First-principles data

The reaction Ga(CH3)2* → GaCH3* + CH3* (decomposition of an adsorbed fragment; the group's CH3 moves to a surface Si atom that is three or more bonds from its site, and its Ga atom bonds to a surface Si atom that is two bonds from its site) at the two atoms of one dimer (Si-Ga(CH3)2 and Si-CH3) on Si(001)-(2×1) with no spectator adsorbates around the reaction site (2.36 nm² surface cell) was studied in transition-state theory on HSE06-D3(BJ)//r2SCAN+rVV10 (remark: r2SCAN+rVV10 missed its lab check on barriers; a state with two lone dangling bonds may have a lower, spin-polarized form; the reference surface relaxed to a lower form), where its log10 of the rate constant of crossing the barrier in s⁻¹ (400 °C) equals 10.6, its log10 of the rate constant of crossing the barrier in s⁻¹ (600 °C) equals 11.0, its log10 of the rate constant of crossing the barrier in s⁻¹ (800 °C) equals 11.2 and its log10 of the rate constant of crossing the barrier in s⁻¹ (1000 °C) equals 11.4.

Within transition-state theory on HSE06-D3(BJ)//r2SCAN+rVV10, the reaction SiH2Cl* → SiH2* + Cl* (decomposition of an adsorbed fragment; the group's Cl moves to a surface Ge atom that is three or more bonds from its site, and its Si atom bonds to a surface Ge atom that is two bonds from its site) at the two atoms of one dimer (Ge-SiH2Cl and Ge-Cl) on otherwise clean Ge(001)-2×1, strained by −1.5% in its plane (2.48 nm² cell) (remark: r2SCAN+rVV10 missed its lab check on barriers; a state with two lone dangling bonds may have a lower, spin-polarized form; the reference surface relaxed to a lower form) is found to have a log10 of the rate constant of crossing the barrier in s⁻¹ (300 °C) of 2.0, a log10 of the rate constant of crossing the barrier in s⁻¹ (400 °C) of 3.6 and a log10 of the rate constant of crossing the barrier in s⁻¹ (500 °C) of 4.7.

The reaction O-H* + O-Si(nPr)(OMe)2* → (O)2Si(nPr)(OMe)* + MeOH (later ligand exchange; following O-H* + Si(nPr)(OMe)3 → O-Si(nPr)(OMe)2* + MeOH; the grafted Si is bonded to one O of the surface) on a-SiO₂ with 4.1 OH/nm² (1.45 nm² surface cell) was studied in transition-state theory on r2SCAN+rVV10 (remark: this method missed its lab check on barriers; one patch of a glass that a learned potential made), where its log10 of the rate constant of crossing the barrier in s⁻¹ (100 °C) equals -3.1, its log10 of the rate constant of crossing the barrier in s⁻¹ (200 °C) equals -0.1, its log10 of the rate constant of crossing the barrier in s⁻¹ (300 °C) equals 1.8 and its log10 of the rate constant of crossing the barrier in s⁻¹ (400 °C) equals 3.2.

Within transition-state theory on r2SCAN+rVV10, the reaction N-H* + InMe3 → N-InMe2* + CH4 (first ligand exchange) on amorphous Si3N4 with 4.3 NH2 and 4.3 NH per nm² (1.16 nm² supercell) (remark: this method missed its lab check on barriers; its edge-sharing tetrahedra may be unusually reactive; one patch of a glass that a learned potential made) is found to have a log10 of the rate constant of crossing the barrier in s⁻¹ (from the adsorbed state, 400 °C) of 5.5.